PBEsol run on Ge5SSe3Te(11-20) surface [R3m, no. 160], thickness t = 5.9 Å finished: surface energy = 0.42 J/m2
HSE06 run on AgCaF4(110) surface [I4_1/a, no. 88], thickness t = 8.1 Å (remark: doubtful: the cells may differ in a second way, such as a distortion that only some of them made, so their differences needn't come from the stated change) finished: calculated band gap = 0.82 eV
PBEsol run on Sn2Ru3S2 [R-3m, no. 166], neutral Sn antisite on the Ru site (SnRu), 28-atom supercell, referenced to the pure elements finished: formation energy = 0.73 eV
r2SCAN run on Co2AlSi [Fm-3m], (110) surface, 3.9 Å film (remark: doubtful) finished: work function = 4.75 eV
HSE12s run on MnAu4Al2 [I4/mmm], neutral Mn vacancy, 28-atom cell (remark: doubtful) finished: net spin moment of the cell = 4.741 μB
HSE06 run on SrAl, (11-20) film, about 9 Å thick, with In for the outermost Al finished: work function = 3.38 eV
PBEsol+D3 run on GaSnF5 [C2/c, no. 15], Bi dopant on a Sn site (BiSn), with 25% bismuth finished: net spin moment of the cell = 1 μB, largest spin moment on one atom = 0.557 μB
PBEsol run on Ni3PdPt2Fe2 [P4mm, no. 99], neutral vacant Ni site (VNi) (next to 4 Fe, 4 Ni and 4 Pt), simulation box of 32 atoms finished: mean outward shift of the defect site's first shell of neighbours = -0.022 Å, largest shift of a host atom = 0.047 Å
LDA run on Al4Ga2AsSb5 [P3m1, no. 156], Pb dopant on an Al site (PbAl) (site 2 of 4), 1-in-16 replacement (remark: doubtful: the moment doesn't fit the electron count, so bands are partly filled on this k-mesh) finished: net spin moment of the cell = 0.551 μB, largest spin moment on one atom = 0.126 μB
PBEsol run on Ga4IrFeY2(110) surface [Amm2, no. 38], thickness t = 8.9 Å (remark: not the ground state) finished: net magnetic moment = 0.23 μB/atom
SCAN+rVV10 run on PbSn2Pd9 [P-3m1, no. 164] finished: calculated band gap = 0.00 eV
HSE06 run on Cd5MgSe4Te2 [P3m1, no. 156] finished: calculated widest gap near the Fermi level = 1.082 eV, calculated gap between filled and empty levels = 1.082 eV
LDA run on Ni3CoFe [I4mm, no. 107] (remark: doubtful: it includes the strain energy of another functional's geometry) finished: formation energy = 0.04 eV/atom
BEEF-vdW run on CuRh5Ti4 [P4/mmm, no. 123], neutral vacant Rh site (VRh) (site 1 of 3), simulation box of 40 atoms finished: density of states within about 0.4 eV of the Fermi level = 0.820 states/eV per atom
HSE06 run on Cu7Ni2 [P-31m, no. 162] (remark: doubtful: it includes the strain energy of another functional's geometry) finished: formation energy = 0.07 eV/atom
HSE03 run on TaRh2Al [P4/mmm], (110) surface, 10.2 Å film (remark: doubtful: it includes the strain energy of another functional's geometry) finished: surface energy = 2.53 J/m2